Computed values

hydroxylated α-Al₂O₃(0001) (15.3 bridging OH/nm²), ordered monolayer of the silanetriol C8H20O3Si (O-H* + R-Si(OH)3 → O-Si(OH)2R* + H2O, R = octyl), areal density 5.11 nm⁻², 1-molecule supercell | r2SCAN+rVV10 on rev-vdW-DF2 geometries (remark: not checked against measurements; the silanes aren't cross-linked) | ΔE_rxn per molecule (vs uncoated surface + gas, negative if favourable) -0.61 eV
clean tungsten (110) surface, ordered monolayer of the alkyne C14H26 (R-C≡CH → RCC* + ½ H2, R = dodecyl), areal density 3.54 nm⁻², 1-molecule supercell | r2SCAN+rVV10 on rev-vdW-DF2 geometries (remark: not checked against measurements) | ΔE_rxn per molecule (vs uncoated surface + gas, negative if favourable) -5.17 eV | Φ_bare 5.02 eV
bare m-ZrO₂(-111) surface, ordered monolayer of the amine C4H11N (R-NH2 → RNH2*, R = butyl), areal density 2.25 nm⁻², 1-molecule supercell | optB88-vdW on rev-vdW-DF2 geometries (remark: not checked against measurements) | ΔE_rxn per molecule (vs uncoated surface + gas, negative if favourable) -1.79 eV
bare Mo(110), ordered monolayer of the phosphonic acid C10H6F17O3P (R-PO(OH)2 → RPO3* + H2, R = 1H,1H,2H,2H-perfluorodecyl), 3.58 molecules per nm², 1 per cell | rev-vdW-DF2 (remark: not checked against measurements) | ΔE_rxn per molecule (vs uncoated surface + gas, negative if favourable) -3.97 eV | areal reaction energy ΔE/A (uncoated surface and gas as reference, ΔE < 0 favorable) -14.2 eV/nm² | Φ_bare 4.86 eV
bare TiN(100) surface, ordered monolayer of the thiol C10H5F17S (R-SH → RS* + ½ H2, R = 1H,1H,2H,2H-perfluorodecyl), areal density 3.74 nm⁻², 2-molecule supercell | optB88-vdW on rev-vdW-DF2 geometries (remark: not checked against measurements) | ΔE_rxn per molecule (vs uncoated surface + gas, negative if favourable) -2.34 eV
bare Au(111), ordered monolayer of the thiol C12H26S (R-SH → RS* + ½ H2, R = dodecyl), 4.58 molecules per nm², 1 per cell | BEEF-vdW on rev-vdW-DF2 geometries (remark: not checked against measurements; without the metal adatoms that real thiolates bind; without the herringbone reconstruction) | ΔE_rxn per molecule (vs uncoated surface + gas, negative if favourable) -0.83 eV
clean copper (100) surface, ordered monolayer of the phosphonic acid C6H7O3P (R-PO(OH)2 → RPO3* + H2, R = phenyl), areal density 5.26 nm⁻², 2-molecule supercell | BEEF-vdW on rev-vdW-DF2 geometries (remark: not checked against measurements) | ΔE_rxn per molecule (vs uncoated surface + gas, negative if favourable) 0.18 eV | Φ_bare 4.74 eV
TiO₂(101) (anatase, clean surface), ordered monolayer of the carboxylic acid C19H38O2 (R-COOH → RCOO* + H*, R = octadecyl, H* on a surface anion), areal density 2.58 nm⁻², 1-molecule supercell | r2SCAN+rVV10 on rev-vdW-DF2 geometries (remark: not checked against measurements) | ΔE_rxn per molecule (vs uncoated surface + gas, negative if favourable) -2.87 eV
clean cobalt (0001) surface, ordered monolayer of the alcohol C4H10O (R-OH → RO* + ½ H2, R = butyl), areal density 5.44 nm⁻², 2-molecule supercell | optB88-vdW on rev-vdW-DF2 geometries (remark: not checked against measurements) | ΔE_rxn per molecule (vs uncoated surface + gas, negative if favourable) -1.10 eV
Si(111) with a full monolayer of atomic H in atop positions, ordered monolayer of the alkene C14H12 (Si-H* + R-CH=CH2 → Si-CH2CH2R*, R = biphenyl-4-yl), areal density 3.13 nm⁻², 2-molecule supercell | rev-vdW-DF2 (remark: not checked against measurements) | ΔE_rxn per molecule (vs uncoated surface + gas, negative if favourable) -1.89 eV | areal reaction energy ΔE/A (uncoated surface and gas as reference, ΔE < 0 favorable) -5.9 eV/nm²
bare m-HfO₂(-111) surface, ordered monolayer of the alcohol C18H38O (R-OH → RO* + H*, R = octadecyl, H* on a surface anion), areal density 4.58 nm⁻², 2-molecule supercell | r2SCAN+rVV10 on rev-vdW-DF2 geometries (remark: not checked against measurements; protons moved, so the layer isn't quite the equation's product) | ΔE_rxn per molecule (vs uncoated surface + gas, negative if favourable) -3.00 eV
bare Cu₂O(111) surface, ordered monolayer of the sulfonic acid C18H38O3S (R-SO3H → RSO3* + H*, R = octadecyl, H* on a surface anion), areal density 3.23 nm⁻², 1-molecule supercell | r2SCAN+rVV10 on rev-vdW-DF2 geometries (remark: not checked against measurements; a non-stoichiometric surface may be more stable; includes a rearrangement of the surface) | ΔE_rxn per molecule (vs uncoated surface + gas, negative if favourable) -3.61 eV